First-principles data

r2SCAN meta-GGA run on interstitial B at the Σ7 (321)[-111] symmetric tilt grain boundary in bcc W, one B atom per 0.38 nm² of boundary, pulled along its normal at 0 K with the lateral lattice held, 60-site bicrystal 5.5 Å across at its narrowest with boundaries 13 Å apart, strain counted from the clean bicrystal's length (remark: not fully relaxed) finished: largest void radius r_void to the nearest atomic center at ε = 18% = 2.9 Å, largest lateral slip between neighbouring atoms (at 18% strain) = 1.5 Å
r2SCAN meta-GGA run on interstitial oxygen impurity at the Σ9 (114)[1-10] symmetric tilt grain boundary in body-centred cubic molybdenum, 0.21 nm² of boundary per O atom, tensile test along the boundary normal at T = 0 K, in-plane lattice constants held fixed, 36-site bicrystal, shortest in-plane dimension 4.5 Å, boundary separation 14 Å, zero strain at the length of the solute-free bicrystal (remark: not fully relaxed) finished: largest void radius r_void to the nearest atomic center at ε = 15% = 2.8 Å, largest lateral slip between neighbouring atoms (at 15% strain) = 2.0 Å